| crystal | space group | system | theory | remark | result |
|---|---|---|---|---|---|
| Mg₂Cd₄Se₂S₃Te | Cm | - | MS0 | doubtful: it includes the strain energy of another functional's geometry | energy of mixing from Mg2Cd4Se5Te and Mg2Cd4S5Te in the Cm structure -2.612 meV/atom |
| Tl2ZnF4 | I4/mmm | (100) surface, 4.1 Å film | EV93 | - | ionization potential 5.94 eV |
| CsMgTlCl₆ | P312 | point defect Se_Cl, 1 out of 18 | r²SCAN | - | net spin moment of the cell 1 μB; largest spin moment on one atom 0.680 μB |
| (010) InAl₄As₃Sb₂ surface | Imm2 | thickness t = 4.2 Å | PBEsol | - | surface energy 0.56 J/m2 |